Crystal	Case	Functional	Remark	Number of contacts per unit area between film Zr and electrode N atoms [per nm²]	Length of the shortest contact between zirconium in the film and nitrogen in the electrode [Å]	Mean interfacial bond length between film Zr and electrode N [Å]	Number of contacts per unit area between film Zr and electrode Ti atoms [per nm²]	Length of the shortest contact between zirconium in the film and titanium in the electrode [Å]	Mean interfacial bond length between film Zr and electrode Ti [Å]
a shorted capacitor of polar (Pca21) Hf0.5Zr0.5O2 (001) between N-ended TiN(111) electrodes	8 cation planes thick, ordered alloy, rock-salt TiN strained to fit the film, abrupt single-domain model, polarization counted from cubic fluorite, with 1/2 O added for each outermost cation at its top interface, polarized away from the top interface, at the interface that the polarization points toward	r²SCAN+rVV10	not checked against measurements; an electrode reconstructed; the film reconstructed here	7.6	2.30	2.61	11.4	3.12	3.52